When an O atom (bonded to 4 In at 2.06 to 2.27 Å) in amorphous In2O3 (defect-free quenched configuration #3) is calculated with r2SCAN with semicore states (remark: such values missed their lab check; a learned potential made the glass), the C_Q(¹⁷O) is 2.33 MHz.

We ran HSE06 on r2SCAN geometries on an O atom (bonded to 1 In, 1 Ga and 1 Zn; 3.86 Å from the defect) at an O vacancy (charge +2; the missing O was bonded to 1 In and 2 Ga; nearest metals Ga at 1.9 Å, Ga at 2.0 Å, In at 2.4 Å, Ga at 3.3 Å and Ga at 3.5 Å) in amorphous InGaZnO4 of low density (4.75 g/cm³) (remark: such values missed their lab check; a learned potential made the glass) and found that its C_Q(¹⁷O) is 4.33 MHz.

When an O atom (bonded to 1 In and 2 Ga; 2.07 Å from the defect) at interstitial H (charge -1; as a hydroxyl; nearest metals In at 2.6 Å, In at 2.7 Å, Ga at 2.8 Å, In at 2.8 Å and In at 3.0 Å) in amorphous In-Ga oxide (In:Ga = 1:1) is calculated with LAK on r2SCAN geometries (remark: such values missed their lab check; a learned potential made the glass; the structure isn't a minimum in HSE06; metals trap two of the electrons, and in HSE06 such forms are almost never as stable as charge +1; includes a lasting rearrangement of the glass), the C_Q(¹⁷O) is 4.63 MHz.

We ran HSE06 on r2SCAN geometries on an O atom (bonded to 1 Ga and 3 Zn; 3.73 Å from the defect) at an O vacancy (charge +2; the missing O was bonded to 1 Ga and 3 Zn; nearest metals Zn at 2.1 Å, Ga at 2.3 Å, Zn at 2.5 Å, Zn at 2.6 Å and Zn at 3.1 Å) in a-In–Ga–Zn–O with cation ratio In:Ga:Zn = 1:3:6 (remark: such values missed their lab check; a learned potential made the glass; includes a lasting rearrangement of the glass) and found that its C_Q(¹⁷O) is 5.02 MHz.